First-principles data

Formula & Symmetry & Case & Theory & Remark & Result \\
\hline
rhombohedral BaB2VO6 & R-3, rhombohedral & - & WC & - & highest spin magnetic moment among all atomic sites 0.962 μ_B \\
rhombohedral Pd4In3Al intermetallic & R3, rhombohedral & neutral N_i defect, calculated in a cell of 32 atoms & vdW-DF-cx & doubtful & near-Fermi-level density of states (DOS, window half-width ≈ 0.4 eV) 0.267 states/eV per atom \\
rhombohedral GaAl6Sb7 (gallium aluminum antimonide) & R3m, rhombohedral & - & sX-LDA & - & calculated largest spacing between adjacent energy levels near the Fermi level 1.048 eV; calculated gap between the highest occupied and lowest unoccupied levels 1.048 eV \\
Sr2SnSe4 & Ama2 & Bi substituting for Se (4-fold site), 1 in 16 & PBEsol & - & ΔE_sub 2.56 eV \\
Cs2Rh2NiS4 & - & (110) film, about 8 Å thick (on the ordered crystal's own axes), with O for the outermost S & PBEsol & - & near-Fermi-level density of states (DOS, window half-width ≈ 0.2 eV) 0.616 states/eV per atom; degree of spin polarisation around E_F 5.60 %; highest spin magnetic moment among all atomic sites 0.404 μ_B \\
tetragonal Sr2MnAsO6 & I4/m, tetragonal & H_O defect (site 1 of 2), sublattice concentration 1/24 & PBEsol & - & total magnetic moment per cell 17 μ_B; highest spin magnetic moment among all atomic sites 3.473 μ_B \\
orthorhombic CoGa2Al6 intermetallic & Immm, orthorhombic & (001) facet, 6.2 Å thick film & r²SCAN & - & calculated band gap E_g 0.00 eV \\
LiSrCrF6 & P312 & neutral Sr interstitial, 27-atom cell, from the pure elements & PBEsol & - & E_form -0.35 eV \\
Ti2ZnN MAX phase & - & W_Ti defect, sublattice concentration 1/16 & optPBE-vdW & - & ΔE_sub 1.92 eV \\
rhombohedral Hf4C3 (hafnium carbide) & R-3m, rhombohedral & (11-20) facet, 8.2 Å thick film & r²SCAN & - & near-Fermi-level density of states (DOS, window half-width ≈ 0.2 eV) 0.416 states/eV per atom \\
ZrPdNiSn & F-43m & neutral Zr vacancy, 32-atom cell, from the pure elements & SevenNet-0 (machine-learned potential) & - & E_form 2.03 eV \\
La3ZnIn2 & P-3m1 & (11-20) surface, 8.1 Å film & HISS & - & work function Φ 3.42 eV \\
rhombohedral V4Mo3 intermetallic & R-3m, rhombohedral & - & LDA & - & near-Fermi-level density of states (DOS, window half-width ≈ 0.4 eV) 0.951 states/eV per atom \\
orthorhombic SrCaGa4O8 (strontium calcium gallium oxide) & Imm2, orthorhombic & neutral Sr_Ga defect, 28-atom cell, chemical potentials of the pure elements & HSE06 & - & E_form 2.19 eV \\
(001)-oriented cubic PtSbSe surface & P213, cubic & 6.3 Å thick film & MACE-MPA-0 (machine-learned potential) & - & E_surf 0.42 J/m2 \\
TiMo2TaSi4 & Pmm2 & - & rSCAN & - & near-Fermi-level density of states (DOS, window half-width ≈ 0.4 eV) 0.444 states/eV per atom \\
(111)-oriented cubic Ti6CSb2 surface & Fm-3m, cubic & 9.6 Å thick film & PBEsol & - & work function Φ 4.05 eV \\
Ba4PtAg2 & C2/m & (110) surface, 4.5 Å film & r²SCAN & - & E_surf 0.54 J/m2 \\
hexagonal Mg3Ir2RhGa3 intermetallic & P-62m, hexagonal & (10-10) facet, 6.3 Å thick film & MS1 & doubtful: it includes the strain energy of another functional's geometry & E_surf 1.74 J/m2 \\
tetragonal PdNi2Ge2Si & P4mm, tetragonal & - & r²SCAN & - & a-axis length 3.849 Å; length of lattice vector c 5.644 Å \\
monoclinic Sc2CrF8 (scandium chromium fluoride) & C2/m, monoclinic & (110) facet, 15.3 Å thick film & r2SCAN+rVV10 & - & highest spin magnetic moment among all atomic sites 3.267 μ_B \\
Heusler CeCu2In & - & Au_Cu defect, sublattice concentration 1/16 & r²SCAN & doubtful & degree of spin polarisation around E_F 55.80 %; total magnetic moment per cell 6.615 μ_B; highest spin magnetic moment among all atomic sites 0.803 μ_B \\
monoclinic Ga7AlP8 (gallium aluminum phosphide) & Cm, monoclinic & neutral Va_P defect (site 1 of 8), 32-atom cell, chemical potentials of the pure elements & MACE-MPA-0+D3(BJ) (machine-learned potential) & - & E_form 2.12 eV \\
InCuGa2O4 & C2/m & neutral Cu vacancy, 32-atom cell & TM & - & near-Fermi-level density of states (DOS, window half-width ≈ 0.4 eV) 0.127 states/eV per atom \\